Calculated properties

According to MACE-MPA-0 (machine-learned potential), InB4As2P3 in R3m (remark: doubtful: it relaxed to a cell whose proportions differ from the given one's by over 8%) has a G_H of 35.83 GPa, an aggregate Young's modulus Y (VRH) of 97.40 GPa, a C11 of 202.0 GPa, a C12 of 77.71 GPa, a C13 of 93.97 GPa and a C33 of 125.7 GPa.